Calculated properties

According to r2SCAN, Ni9Ge (P-1) has an enthalpy of formation of -0.1 eV per atom.